First-principles data

Q: What does a mean-field microkinetic model on r²SCAN+rVV10//rev-vdW-DF2 (worse than guessing on published processes) give for the Ni₂Si thermal ALD recipe (substrate: Ni-terminated δ-Ni₂Si(100), axis convention: b < a < c, pulse order: Ni(CO)₄, SiH₄, H₂) (doses: 10 Pa for 2 s then 100 Pa for 10 s then 100 Pa for 10 s, with 5 s purges) (remark: this model missed its lab check; growth from the precursor alone may be false; the model has no sink for the precursor's carbon, so any that stays limits growth; saturation is unsure, as dense layers rebuild the surface; unlimited, CVD-like growth from an endless supply of gas, off the film's composition, with solid C favoured)?
A: The net Ni growth per cycle at 400 °C is 160000 atoms/nm² and the net Si growth per cycle at 400 °C is 310000 atoms/nm².

Q: What does a mean-field microkinetic model on rev-vdW-DF2 (worse than guessing on published processes) give for thermal-mode ALD of NiSi, step 1 NiCl₂, step 2 SiH₃N(CH₃)₂, on the NiSi(111) growth surface with both Ni and Si in the terminating layer (doses: 10 Pa for 2 s then 100 Pa for 10 s, with 5 s purges) (remark: this model missed its lab check; growth from the precursor alone may be false; some by-products' volatility is assumed; saturation is unsure, as dense layers rebuild the surface; unlimited, CVD-like growth from an endless supply of gas, off the film's composition, with solid C favoured; the amount may depend on the film's assumed reach)?
A: The net Ni growth per cycle at 300 °C is 40 atoms/nm², the net Si growth per cycle at 300 °C is 80 atoms/nm², the net Ni growth per cycle at 400 °C is 46 atoms/nm² and the net Si growth per cycle at 400 °C is 91 atoms/nm².

Task: estimate the a mean-field microkinetic model on rev-vdW-DF2 (worse than guessing on published processes) result for a thermal ALD recipe for NiSi₂ that doses nickel 2,4-pentanedionate (Ni(acac)2) and then Si₂H₆ onto the Si-terminated NiSi₂(111) substrate (doses: 10 Pa for 2 s then 100 Pa for 10 s, with 5 s purges, acac: acetylacetonate) (remark: this model missed its lab check; the model has no sink for the precursor's carbon, so any that stays limits growth; saturation is unsure, as dense layers rebuild the surface; no growth of NiSi2, with solid SiO2 favoured; that may be false, as this functional puts deposition too far uphill).
Answer: net Ni growth per cycle at 200 °C 0.00 atoms/nm², net Si growth per cycle at 200 °C 0.00 atoms/nm², net Ni growth per cycle at 300 °C 0.00 atoms/nm², net Si growth per cycle at 300 °C 0.00 atoms/nm², net Ni growth per cycle at 400 °C 0.00 atoms/nm² and net Si growth per cycle at 400 °C 0.00 atoms/nm²